1. (010) surface of fluorinated β-Ga2O3, 11.6 F atoms/nm², ligand transfer F* + CH3OH → OCH3* + HF, which hands OCH3 to a top Ga atom (originally bonded to 3 F and 2 O), lateral cell area of 1.37 nm²: RPBE//r²SCAN+rVV10 (remark: not checked against measurements; the surface is metastable, as it has a lower form) reactant adsorption energy before reaction (negative means binding) -0.93 eV, energy of reaction between the separated reactants and the separated products 0.05 eV, energy change from the separated reactants to the products as adsorbed, desorption not included -0.54 eV, energy to desorb the gaseous product 0.59 eV
2. carbon-doped AlSb (F-43m) with a dopant concentration of 2.7×10²⁰ atoms/cm³ (1.56% of the antimony replaced), neutral dopants in a periodic supercell, lattice constants fixed at the undoped r2SCAN+rVV10 values, without SOC: LAK on r²SCAN geometries (remark: the same calculation in HSE06 missed its lab check) conductivity effective mass of the undoped host with the same number of holes in the rigid-band model 0.405 m0, unscreened Drude plasma frequency of the pure host with equivalent rigid-band hole doping 0.954 eV
3. diamond cubic Si (space group Fd-3m), Zn on Si's site next to interstitial Cu, net spin 2 μB at charge +1 and 1 μB at charge 0: DD-r²SCAN (remark: the spin is unsure) generalised configuration coordinate offset ΔQ between the +1 and 0 charge states 1.35 amu^½ Å, largest single-atom relaxation between charge states +1 and 0 0.10 Å
4. the gas-phase dissociative ionization e⁻ + RhCp(N2) → Rh(N2)⁺ + Cp + 2 e⁻: CCSD(T)//ωB97X-D3(BJ) (remark: not checked against measurements; a large triples correction; a ground state's spin is unsure) 0 K thermochemical limit for the reaction 10.66 eV
5. polar orthorhombic (Pca21) Hf0.5Zr0.5O2 with Y on 6.25% of the cation sites and H on 3.12% of the anion sites, stress-free, one quasi-random Hf15Zr15Y2O62H2 cell: DFT-LDA (remark: not checked against measurements) average high-frequency dielectric constant ε∞ 5.29
6. clean TiN(100), surface Ti atom (bonded to 5 N and H, and to Si of the adsorbate; 0.1 Å below the adsorbate-free surface's top heavy atom) beside the adsorbed product of the step SiH3(NiPr2) → SiH3* + NiPr2*, surface coverage 0.86 nm⁻²: RPBE ΔSCF on r²SCAN+rVV10 geometries (remark: its lab check passed, but had no case like this; the product may have lower forms) Ti 2p3/2 binding energy shift relative to the substrate peak 0.10 eV
7. dissociation of adsorbed SiCl3F into adsorbed SiCl2F and Cl on the Si/Ti-terminated Ti5Si3(0001) surface: harmonic transition-state theory on rev-vdW-DF2 (remark: this method missed its lab check on barriers; the program warned about an electronic state; the barrier may be too low, as DFT didn't follow the whole path) base-10 logarithm of the forward reaction rate constant in s⁻¹ at 200 °C 12.3, base-10 logarithm of the forward reaction rate constant in s⁻¹ at 300 °C 12.3, base-10 logarithm of the forward reaction rate constant in s⁻¹ at 400 °C 12.3, log₁₀(k_−1/s⁻¹), reverse step, per site with θ = 1 for each reacting adsorbate, T = 300 °C -4.9, log10 of the probability of reaction per surface impingement from the gas at 300 °C 0.0
8. an O vacancy near the interface of Al2SiO5 on GaN(0001), 1.1 Å into the amorphous Al2SiO5 from interface 2, the N face, (000-1), of GaN against Al2SiO5, total charge +1, reaction: H in the O vacancy → the vacancy + H on a nearby anion: HSE06 + transition-state theory with a kT/h prefactor (remark: one path at one site in one model; may include a change elsewhere in the stack; not checked against measurements) log₁₀ of the forward reaction rate (s⁻¹) including zero-point energy at 125 °C -15.6, log₁₀ of the forward reaction rate (s⁻¹) including zero-point energy at 400 °C -3.7, log10 of the ZPE-corrected reverse rate constant in s⁻¹ at 125 °C -8.6, log10 of the ZPE-corrected reverse rate constant in s⁻¹ at 400 °C 0.4
9. amorphous In-Ga-Zn-O (In:Ga:Zn = 1:2:1), Zn atom (bonded to 5 O; to 4 O without the defect; 3.47 Å from the defect) at an O vacancy holding one H (charge +1; as H on metal; the missing O was bonded to 2 Ga and 1 Zn; nearest metals Ga at 1.6 Å, Zn at 2.6 Å, Ga at 2.7 Å, Ga at 2.9 Å and Ga at 3.1 Å): r2SCAN meta-GGA (remark: such values missed their lab check; a learned potential made the glass) C_Q (e²qQ/h) of ⁶⁷Zn -39.5 MHz, electric-field-gradient (EFG) asymmetry η 0.09
10. ZnTe, P–H complex (P_Te–H_i), charge 0, C3v symmetry, atom: the defect's P, with 1 H and 3 Zn as neighbours: r2SCAN meta-GGA (remark: the defect has a further local mode, which wasn't calculated) largest eigenvalue of the on-site force-constant matrix (all other atoms held fixed) 21.6 eV/Å², second-largest eigenvalue of the single-atom Hessian (all other atoms frozen) 11.2 eV/Å², on-site IFC (softest axis, other atoms fixed) 11.2 eV/Å²
11. Ru(10-10) (clean surface), ordered monolayer of the thiol C8H18S (R-SH → RS* + ½ H2, R = octyl): BEEF-vdW on rev-vdW-DF2 geometries (remark: not checked against measurements; a small difference, which magnifies errors) reaction energy ΔEr per molecule inserted into the monolayer (from 3.49 to 4.36 molecules/nm², negative if downhill) -2.6 eV
12. amorphous In-Ga-Zn-O (In:Ga:Zn = 3:2:1), 102 O atoms, sample 7, generated by quenching, no defect introduced: r2SCAN meta-GGA (remark: not checked against measurements; a learned potential made the glass) average initial-state O 1s binding energy shift of the 3 atoms coordinated by 3 In, relative to the average over all O atoms -0.14 eV, mean initial-state 1s binding energy of the 11 O atoms bound to 3 In and 1 Ga minus that of all O atoms 0.03 eV, mean initial-state 1s binding energy of the 5 O atoms bound to 3 In and 1 Zn minus that of all O atoms -0.04 eV, average initial-state O 1s binding energy shift of the 8 atoms coordinated by 4 In, relative to the average over all O atoms 0.10 eV, mean initial-state 1s binding energy of the 8 O atoms bound to 1 In and 2 Ga minus that of all O atoms 0.13 eV, average initial-state O 1s binding energy shift of the 11 atoms coordinated by 1 In, 1 Ga and 1 Zn relative to the overall O average -0.14 eV
13. Ti2CN (space group I41/amd), Be migration by the interstitial mechanism, an ordered alloy: r2SCAN meta-GGA net atomic charge of Be from Bader analysis, lowest-energy state 1.61 e, magnetic moment of Be in the lowest-energy state 0 Bohr magnetons, relaxation volume in the lowest-energy state 8.8 Å³, d_min(Be-N) in the lowest-energy configuration 1.70 Å, d_min(Be-C) in the lowest-energy configuration 1.83 Å, d_min(Be-Ti) in the lowest-energy configuration 2.10 Å
14. 3C-SiC (space group F-43m), Al on Si's site next to B on C's site, in its lowest form at each charge: DD-r²SCAN (remark: not checked against measurements) Ω_rel for q = -1 with EF at the valence-band maximum 8.5 Å³, defect relaxation volume in charge state -1 at EF = E_CBM 8.8 Å³, strain derivative of the defect formation energy, dE_f/dε, for biaxial tension in the (001) plane, q = -1, EF at the VBM -168 meV/%, minimum ∂E_form/∂ε over orientations, uniaxial tension along [110] with lateral relaxation, charge state -1, Fermi level at Ev -118 meV/%, formation energy change per unit tensile strain under [110] uniaxial stress, highest value over orientations, q = -1, EF at the valence band maximum -61 meV/%
15. bare (111)-oriented Ir, band of the rock of CH3 bonded to Si (the highest in wavenumber of 3 such; 3 modes per cell) at the reacting site before the step SiMe3* → SiMe2* + Me* (earlier: SiMe3(NMe2) dissociates at its bond to NMe2), lateral cell size 1.0 nm²: DFT (PBEsol) (remark: not checked against measurements) infrared intensity per cell for polarization perpendicular to the surface 47 km/mol
16. amorphous In-Ga-Zn-O (In:Ga:Zn = 1:3:6), O atom (bonded to 1 Ga and 2 Zn; 2.55 Å from the defect) at an O vacancy with one H 2.3 Å away (charge -1; as H on metal; the missing O was bonded to 1 Ga and 3 Zn; the metals nearest to the vacant site are Ga at 1.5 Å, Zn at 1.7 Å, Zn at 1.7 Å, Zn at 2.6 Å and In at 3.4 Å): LAK on r²SCAN geometries (remark: such values missed their lab check; a learned potential made the glass; metals trap two of the electrons, and in HSE06 such forms are almost never as stable as charge +1) NQCC C_Q for ¹⁷O 4.77 MHz